Task: estimate the HSE06 on r2SCAN geometries result for an O atom (bonded to 3 Ga; 3.39 Å from the defect) at interstitial H (charge +1; as a hydroxyl; nearest metals Ga at 2.4 Å, Zn at 2.5 Å, Ga at 3.0 Å, Ga at 3.1 Å and Ga at 3.2 Å) in amorphous Ga-Zn oxide (Ga:Zn = 5:1) (remark: such values missed their lab check; a learned potential made the glass).
Answer: quadrupole coupling C_Q of ¹⁷O 5.98 MHz

Q: What does r2SCAN meta-GGA give for one extra Cl atom in Al<sub>3</sub>Lu (Pm-3m) (having taken the site of one Al, which it pushed off) (remark: not checked against measurements; a host atom left its site as it relaxed; may not be converged with the cell's size)?
A: The formation energy relative to that of Cl's most stable site (extreme Al-rich limit, where a native defect costs no energy) is 1.38 eV, the formation energy relative to that of Cl's most stable site (extreme Lu-rich limit, where a native defect costs no energy) is 1.79 eV and the formation energy relative to that of Cl's most stable site (chemical potentials midway between their two extremes) is 1.29 eV.

Q: What does HSE06 hybrid DFT give for a S-for-N substitution next to a N vacancy (S<sub>N</sub>–V<sub>N</sub>) in AlN (charge +1, spin 1/2, about C1 symmetry, nucleus: N with 4 Al at 1.87 to 1.89 Å, 4.52 Å from the atom with the most spin)?
A: The isotropic ¹⁴N hyperfine coupling a is 19.0 MHz, the axial ¹⁴N hyperfine coupling b (A∥ = a + 2b) is 2.31 MHz, the quadrupole coupling eQVzz/h of ¹⁴N is 0.06 MHz, the net spin on the atom (in its Voronoi cell) is 0.050 electrons, the net s spin on the atom (in its PAW sphere) is 0.007 electrons and the net p spin on the atom (in its PAW sphere) is 0.029 electrons.

Q: What does r2SCAN-D4//ωB97X-D3(BJ) give for the gas-phase dissociative ionization e⁻ + Pd(MeCp)(allyl) → Pd(allyl) + MeCp⁺ + 2 e⁻ (remark: not checked against measurements; a ground state's spin is unsure)?
A: The thermochemical threshold energy at 0 K is 11.01 eV.

Task: estimate the DD-PBE0 on HSE06 geometries result for vanadium (V, which isn't a vacancy) on Si's site next to interstitial H in 4H-SiC (P63mc) (4H polytype, charge -2, spin 1, on the quasi-cubic site of Si, about Cs symmetry, nucleus: Si with 4 C at 1.82 to 1.91 Å, 3.08 Å from the atom with the most spin, mean of 2 alike) (remark: the isotropic part lacks core polarization).
Answer: isotropic ²⁹Si hyperfine coupling a -15.9 MHz and axial ²⁹Si hyperfine coupling b (A∥ = a + 2b) -0.80 MHz

Q: What does r2SCAN+rVV10 give for an unsupported (001) nanosheet comprising 3 cationic layers of orthorhombic Pca21-ZrO<sub>2</sub> (polar axis c, bare) (remark: not checked against measurements; it may have no barrier to the lower form; only metastable)?
A: The mean cation Bader charge in cation layer 1 (counted from the polarization's positive face) is 2.59 e, the mean cation Bader charge in cation layer 2 (counted from the polarization's positive face) is 2.67 e and the mean cation Bader charge in cation layer 3 (counted from the polarization's positive face) is 2.60 e.

Task: estimate the PBEsol ΔSCF on r2SCAN+rVV10 geometries result for a C atom (bonded to 2 F, and to O and Hf of the surface) of intact adsorbed CF2 on hydroxylated monoclinic HfO2(-111), with 2.3 terminal OH and 2.3 bridging OH per nm² (coverage 0.76 per nm²) (remark: not checked against measurements; at best metastable, as a reacted form is lower; a bond of the surface opens).
Answer: core-level C 1s binding-energy shift (relative to C bonded to 2 F in gaseous CF2) -4.38 eV

Task: estimate the harmonic transition-state theory on r2SCAN+rVV10//rev-vdW-DF2 result for the reaction Rh(C2H4)2(acac)* → Rh(CH3C(O)CHC(CH2)O)(C2H4)2* + H* on Rh(111) precovered with 10.2 Si per nm² (1.57 nm² cell, acac: acetylacetonate) (remark: the same calculation in rev-vdW-DF2 missed its lab check on clean surfaces' barriers; the surface itself rearranges; a bond is so stretched that an adsorbate may be little more than its pieces; an adsorbed state may be short-lived; the slab's lower magnetic state isn't used; may be too fast, as any rise to the separated fragments isn't counted).
Answer: log10 of the forward rate constant in s⁻¹ (200 °C) 2.6, log10 of the forward rate constant in s⁻¹ (300 °C) 4.4 and log10 of the forward rate constant in s⁻¹ (400 °C) 5.6

Q: What does RPBE on rescaled r2SCAN geometries give for a freestanding 1.19-nm-thick (111)-oriented thin film of Au (Fm-3m) (5 atomic layers, with 6.8 N atoms/nm² adsorbed in an ordered layer on the top face, 300 K, current along [1-21]) (remark: not checked against measurements)?
A: The ballistic conductance per width is 8.81 G₀/nm, the ballistic conductance per cross-sectional area is 0.563 ×10¹⁵ S/m², the ratio to the bulk's ballistic conductance per area is 0.673, the ratio to the bulk's conductivity (at the same constant relaxation time) is 0.392 and the ratio to the clean film's ballistic conductance (along the same crystal direction) is 0.672.

Task: estimate the DD-r2SCAN result for interstitial W (W<sub>i</sub>) in α-Al<sub>2</sub>O<sub>3</sub> (net spin 1 μB at charge +1 and 0 μB at charge 0) (remark: such values missed their lab check).
Answer: emission width at 0 K (electron capture at charge +1) 0.74 eV and emission width at 0 K (hole capture at charge 0) 0.75 eV

Q: What does r2SCAN+rVV10 give for Ru in place of Si at the coincidence-lattice heterointerface of C54 TiSi<sub>2</sub>(001) and a graphene bilayer (most stable site, one solute atom per 0.59 nm², matched at 1:4 surface cells, rotated by 0.1°, graphene strained by -2.8% and -3.4%, with a the shortest axis and c the longest) (remark: an idealized interface, with no sites tried inside the graphene)?
A: The shortest Ru-Si distance from the solute is 2.33 Å, the shortest Ru-Ti distance from the solute is 2.72 Å, the Bader charge of the Ru solute is -1.12 e and the Voronoi volume of the Ru solute is 15.5 Å³.

Q: What does r2SCAN with HSE06 band edges give for a K-for-Hf substitution (K<sub>Hf</sub>) in ordered Hf<sub>0.5</sub>Zr<sub>0.5</sub>O<sub>2</sub> (P2<sub>1</sub>) (an ordered alloy, with the pure elements as reservoirs) (remark: not checked against measurements)?
A: The formation energy with Fermi level in mid gap is 8.39 eV and the most stable charge with Fermi level in mid gap is -3 e.